First-principles data

Task: estimate the r²SCAN+rVV10 result for YZr2Ni2 (I4/mmm) (cell parameters taken from YTa2Ni2).
Answer: calculated band gap 0.00 eV